formula & space group & method & result \\
\hline
TlInS & P21/m & r2SCAN+rVV10 & S 3p orbital occupancy per atom 4.6; E_F-referenced center of mass of the occupied S 3p partial DOS -3.72 eV \\
CoNa2F4 & #55 & r2SCAN+U & Co 3d orbital occupancy per atom 7.1; occupied Co 3d band centre relative to the VBM -2.17 eV; F 2p orbital occupancy per atom 5.8; occupied F 2p band centre relative to the VBM -3.66 eV \\
AuNiMg4La2 & #38 & r2SCAN meta-GGA & La 5d orbital occupancy per atom 2.8; E_F-referenced center of mass of the occupied La 5d partial DOS -1.71 eV; La 4f orbital occupancy per atom 0.2; E_F-referenced center of mass of the occupied La 4f partial DOS -1.27 eV; Ni 3d orbital occupancy per atom 9.0; E_F-referenced center of mass of the occupied Ni 3d partial DOS -1.63 eV \\
Ru2MnV & #123 & r2SCAN meta-GGA & V 3d orbital occupancy per atom 3.7; E_F-referenced center of mass of the occupied V 3d partial DOS -2.78 eV; Mn 3d orbital occupancy per atom 5.5; E_F-referenced center of mass of the occupied Mn 3d partial DOS -2.81 eV; Ru 4d orbital occupancy per atom 7.4; E_F-referenced center of mass of the occupied Ru 4d partial DOS -2.90 eV \\
Zn4PtRh & #12 & r2SCAN meta-GGA & Rh 4d orbital occupancy per atom 8.8; E_F-referenced center of mass of the occupied Rh 4d partial DOS -2.31 eV; Pt 5d orbital occupancy per atom 9.3; E_F-referenced center of mass of the occupied Pt 5d partial DOS -3.54 eV; Zn 3d orbital occupancy per atom 10; E_F-referenced center of mass of the occupied Zn 3d partial DOS -7.60 eV \\
Al6Pd5Sr3 & #59 & r2SCAN meta-GGA & Pd 4d orbital occupancy per atom 9.4; E_F-referenced center of mass of the occupied Pd 4d partial DOS -3.51 eV; Al 3p orbital occupancy per atom 2.3; E_F-referenced center of mass of the occupied Al 3p partial DOS -2.81 eV \\
HgPb2O2Cl2 & #12 & r2SCAN+rVV10 & Pb 6s orbital occupancy per atom 1.9; occupied Pb 6s band centre relative to the VBM -6.01 eV; Pb 6p orbital occupancy per atom 1.0; occupied Pb 6p band centre relative to the VBM -2.98 eV; Hg 5d orbital occupancy per atom 9.8; occupied Hg 5d band centre relative to the VBM -5.87 eV \\
YZrTaN3 & P21/m & r2SCAN meta-GGA & Y 4d orbital occupancy per atom 1.6; E_F-referenced center of mass of the occupied Y 4d partial DOS -3.84 eV; Zr 4d orbital occupancy per atom 2.4; E_F-referenced center of mass of the occupied Zr 4d partial DOS -3.77 eV; Ta 5d orbital occupancy per atom 3.3; E_F-referenced center of mass of the occupied Ta 5d partial DOS -3.59 eV \\
V6SiSb & #200 & r2SCAN meta-GGA & V 3d orbital occupancy per atom 4.1; E_F-referenced center of mass of the occupied V 3d partial DOS -1.41 eV; Si 3p orbital occupancy per atom 3.2; E_F-referenced center of mass of the occupied Si 3p partial DOS -3.33 eV; Sb 5s orbital occupancy per atom 1.4; E_F-referenced center of mass of the occupied Sb 5s partial DOS -10.98 eV \\
Ga2AgBa2 & #12 & r2SCAN meta-GGA & Ga 4p orbital occupancy per atom 2.8; E_F-referenced center of mass of the occupied Ga 4p partial DOS -1.45 eV \\
NiCs2BrCl6 & #139 & r2SCAN+U+rVV10 & Cs 5p orbital occupancy per atom 6.0; occupied Cs 5p band centre relative to the VBM -6.48 eV; Ni 3d orbital occupancy per atom 8.2; occupied Ni 3d band centre relative to the VBM -3.70 eV; Br 4p orbital occupancy per atom 4.8; occupied Br 4p band centre relative to the VBM -2.39 eV \\
GaInSe3 & #169 & r2SCAN+rVV10 & Se 4p orbital occupancy per atom 4.5; occupied Se 4p band centre relative to the VBM -2.11 eV \\
UPb2SrSe6 & #146 & r2SCAN+rVV10 & Pb 6s orbital occupancy per atom 1.9; occupied Pb 6s band centre relative to the VBM -6.84 eV; Pb 6p orbital occupancy per atom 1.6; U 6d orbital occupancy per atom 2.8; U 5f orbital occupancy per atom 2.8; occupied U 5f band centre relative to the VBM -1.04 eV \\
Zn4Au4La3 & #71 & r2SCAN meta-GGA & Zn 3d orbital occupancy per atom 10; E_F-referenced center of mass of the occupied Zn 3d partial DOS -7.49 eV \\
Zn2Sr & #191 & r2SCAN meta-GGA & Zn 3d orbital occupancy per atom 10; E_F-referenced center of mass of the occupied Zn 3d partial DOS -7.35 eV \\
Ca3Zn2Ge3 & Cmcm & r2SCAN meta-GGA & Zn 3d orbital occupancy per atom 10; E_F-referenced center of mass of the occupied Zn 3d partial DOS -7.97 eV; Ge 4s orbital occupancy per atom 1.7; E_F-referenced center of mass of the occupied Ge 4s partial DOS -8.85 eV; Ge 4p orbital occupancy per atom 4.0; E_F-referenced center of mass of the occupied Ge 4p partial DOS -2.78 eV \\
CuPdNbTi & #99 & r2SCAN meta-GGA & Ti 3d orbital occupancy per atom 2.8; E_F-referenced center of mass of the occupied Ti 3d partial DOS -1.98 eV; Nb 4d orbital occupancy per atom 4.4; E_F-referenced center of mass of the occupied Nb 4d partial DOS -2.22 eV; Pd 4d orbital occupancy per atom 9.3; E_F-referenced center of mass of the occupied Pd 4d partial DOS -3.78 eV \\
CoZnGe2O6 & #2 & r2SCAN+U & Zn 3d orbital occupancy per atom 9.9; occupied Zn 3d band centre relative to the VBM -4.75 eV; Co 3d orbital occupancy per atom 7.2; occupied Co 3d band centre relative to the VBM -2.23 eV; Ge 4s orbital occupancy per atom 0.5; occupied Ge 4s band centre relative to the VBM -8.30 eV \\
InCuPtPd & #119 & r2SCAN meta-GGA & In 5s orbital occupancy per atom 1.2; E_F-referenced center of mass of the occupied In 5s partial DOS -6.61 eV; In 5p orbital occupancy per atom 2.2; E_F-referenced center of mass of the occupied In 5p partial DOS -4.10 eV \\
Cs2NaScP2 & Ibam & r2SCAN+rVV10 & Cs 5p orbital occupancy per atom 5.9; occupied Cs 5p band centre relative to the VBM -9.52 eV; Sc 3d orbital occupancy per atom 1.7; P 3p orbital occupancy per atom 4.5; occupied P 3p band centre relative to the VBM -1.09 eV \\
Cs2H3AsSeO8 & #2 & r2SCAN meta-GGA & As 4p orbital occupancy per atom 1.3; occupied As 4p band centre relative to the VBM -4.39 eV; Se 4p orbital occupancy per atom 1.4; occupied Se 4p band centre relative to the VBM -4.81 eV; O 2p orbital occupancy per atom 5.0; occupied O 2p band centre relative to the VBM -1.99 eV \\
Mo2OF8 & #12 & r2SCAN+U+rVV10 & Mo 4d orbital occupancy per atom 3.3; occupied Mo 4d band centre relative to the VBM -5.42 eV; O 2p orbital occupancy per atom 4.6; occupied O 2p band centre relative to the VBM -5.09 eV; F 2p orbital occupancy per atom 5.4; occupied F 2p band centre relative to the VBM -4.66 eV \\
Al2ZnAu4Ag & #166 & r2SCAN meta-GGA & Al 3p orbital occupancy per atom 2.7; E_F-referenced center of mass of the occupied Al 3p partial DOS -4.38 eV \\
La5Sb3 & #193 & r2SCAN+rVV10 & La 5d orbital occupancy per atom 2.2; E_F-referenced center of mass of the occupied La 5d partial DOS -1.69 eV; La 4f orbital occupancy per atom 0.1; E_F-referenced center of mass of the occupied La 4f partial DOS -1.62 eV; Sb 5s orbital occupancy per atom 1.5; E_F-referenced center of mass of the occupied Sb 5s partial DOS -9.29 eV \\